Calculated properties

Task: estimate the optB88-vdW//r2SCAN+rVV10 result for the reaction O-H* + HfCp(NMe2)3 → O-Hf(C5H5)(NMe2)2* + HNMe2 (HfCp(NMe2)3 = (cyclopentadienyl)tris(dimethylamido)hafnium) at a full inhibitor layer of 1,3-dimethylimidazol-2-ylidene (bound by IMe + H* → C5H9N2*; 0.7 per nm²) on amorphous SiO2 with 4.1 OH per 100 Å² of surface (in-plane cell area 1.45 nm²) (remark: not checked against measurements; one patch of a glass that a learned potential made; the slab has a lower form).
Answer: ΔE_rxn (separated reactants → adsorbed products) -2.34 eV

Task: estimate the RPBE//r2SCAN+rVV10 result for the reaction O-H* + MoO2Br2 → O-MoO2Br* + HBr on O-terminated TiN(111) with 1 ML O on the sites of the next N layer and H on 1/3 of the O atoms (in-plane cell area 0.93 nm²) (remark: not checked against measurements; a structure isn't fully relaxed).
Answer: ΔE_rxn (separated reactants → adsorbed products) 0.49 eV, overall reaction energy, separated reactants to separated products 0.47 eV and desorption energy of the gaseous by-product -0.01 eV

Q: What does RPBE//r2SCAN+rVV10 give for the reaction Mo(NtBu)2(NMe2)2 → C12H29MoN4* + H* (by C-H scission; Mo(NtBu)2(NMe2)2 = bis(tert-butylimido)bis(dimethylamido)molybdenum) on clean Cu(111) (in-plane cell area 1.48 nm²) (remark: not checked against measurements)?
A: The reaction energy before product desorption, relative to the separated reactants, with the surface annealed is 2.45 eV.

Q: What does optB88-vdW//rev-vdW-DF2 give for the reaction Ru(EtCp)2* + O* → Ru(EtCp)* + cyclo[C(CH2CH3)(O)CHCHCHCH]* on Ru(10-15) (remark: this method puts whole depositions too far uphill)?
A: The energy change of the surface reaction, each species adsorbed on its own is -1.08 eV.